First-principles data

## NaZnBi6 (P3m1)
DFT-r2SCAN results
mass density: 8.62 g cm⁻³
signed distance to the hull of all other phases (positive above): 8 meV per atom
cohesive energy: 2.13 eV/atom
density of states at the Fermi level: 0.06 per eV per atom

## ScNi2Si3 (I4/mmm)
DFT-r2SCAN results
remark: the magnetic order is undecided
maximum local magnetic moment: 0.34 μ_B
magnetization: 0.05 T
magnitude of the spin polarization at the Fermi level: 4 %
E(lowest non-FM order) − E(FM): 0.0 meV per magnetic atom

## BaCuFeO3 (I4mm)
r²SCAN+U results
calculated band gap: 1.1 eV

## RuSnSi2As5 (P-1)
r²SCAN+rVV10 results
mass density: 5.82 g cm⁻³
signed distance to the hull of all other phases (positive above): 141 meV per atom
cohesive energy: 3.99 eV/atom